When the reaction Rh(CF3C(O)CC(CF3)O)* → Rh* + CF3C(O)CC(CF3)O* on Rh(100) is calculated with optB88-vdW//rev-vdW-DF2 (remark: this method puts whole depositions too far uphill; a bond is so stretched that an adsorbate may be little more than its pieces; a ligand is bound by another atom than usual), the energy of reaction with all species adsorbed separately is -0.19 eV.
When the initial TS of Si–Ge bond oxidation in SiH2(GeH3)–GeH3 (SiGe cluster model) by H2O2 in aqueous solution (6 further explicit waters, etchant at 1 mol/L, multistep oxidation; at this point: Si-O forms and H transfer) is calculated with ωB97M-V/SMD//B3LYP-D4, the Wiberg index of the scissile Si–Ge bond to the leaving group is 0.95, the intrinsic atomic orbital (IAO) charge on the Si center is 0.50 e, the IAO charge q(Ge) of the leaving atom is 0.18 e and the forming-bond Si–O Wiberg index is 0.28.
When the Ti_Al–Zr_Al pair in wurtzite aluminum nitride (charge +1, spin 1/2, about Cs symmetry, nucleus: Al with 4 N at 1.87 to 1.90 Å, 2.96 Å from the atom with the most spin, mean of 2 alike) is calculated with r²SCAN on HSE06 geometries (remark: the isotropic part lacks core polarization), the a_iso(²⁷Al) is 3.67 MHz and the b(²⁷Al) = (A∥ − A_iso)/2 is 0.56 MHz.
When gaseous Sn(Me-amd)2⁺ (doublet, cation of: bis(N,N'-dimethylacetamidinato)tin) is calculated with ωB97X-D3(BJ), the Hirshfeld charge q(Sn) is 0.65 e, the Hirshfeld charge on each N,N'-dimethylacetamidinato ligand is 0.18 e, the Sn Hirshfeld spin population is 0.63 and the Hirshfeld spin population on each N,N'-dimethylacetamidinato ligand is 0.19.
We ran r2SCAN on a Zn atom (bonded to 4 O; 1.91 Å from the defect) at an O vacancy (charge +2; the missing O was bonded to 1 Ga and 2 Zn; nearest metals Zn at 1.9 Å, Ga at 2.4 Å, Zn at 2.4 Å, Ga at 2.7 Å and Zn at 2.8 Å) in amorphous GaZnO_x (Ga/Zn = 1/1) (remark: such values missed their lab check; a learned potential made the glass; the sign means little, as η is near 1) and found that its ⁶⁷Zn quadrupole coupling constant (C_Q) is 15.5 MHz and its ηQ is 0.90.
When the reaction RuCl4* + H* → RuCl3* + HCl* on Ru(0001) precovered with 11.8 H per nm² (1.02 nm² cell) is calculated with harmonic transition-state theory on RPBE//rev-vdW-DF2 (remark: the barrier may be too high, as the path starts above the reactants' lowest state; the barrier may be too low, as DFT didn't follow the whole path; DFT didn't follow the whole path; may be too fast, as any rise to the separated fragments isn't counted), the lg(kf/s⁻¹) at 200 °C, site-normalised, unit coverages is -5.2, the lg(kf/s⁻¹) at 300 °C, site-normalised, unit coverages is -1.7 and the lg(kf/s⁻¹) at 400 °C, site-normalised, unit coverages is 0.7.
When the N_O–H_i pair in IGZO (P2/m) (cation-ordered model, O sublattice site surrounded by 2 Ga + 2 Zn at 2.03 Å on average, spin moment 1 μB at charge +3 and 0 μB at charge +2, higher-energy local minimum at charge +2) is calculated with HSE06 + one-dimensional multiphonon theory (remark: one charge is never the lowest (negative U); the pair isn't bound at some charges; the repulsion is overstated; such values missed their lab check badly, and real capture can be far faster), the direct nonradiative multiphonon hole capture cross section at room temperature, initial charge state +2 is 5.8e-22 cm², the direct nonradiative multiphonon hole capture cross section at T = 150 K, initial charge state +2 is 7e-24 cm², the direct nonradiative multiphonon hole capture cross section at T = 450 K, initial charge state +2 is 4.6e-21 cm², the hole capture coefficient Cp at room temperature by direct multiphonon capture, initial charge state +2 is 4.7e-15 cm³/s and the local Arrhenius activation energy of the cross-section for capturing a hole at charge +2, near 300 K is 0.14 eV.
When the gas-phase protolysis TaH3Cp2 + HCl → TaH3CpCl + CpH is calculated with PW6B95-D3(BJ)//ωB97X-D3(BJ) (remark: the same calculation in ωB97M-V missed its lab check on transition metals' reaction enthalpies), the H(products) − H(reactants) at 298 K is 76.1 kJ mol⁻¹.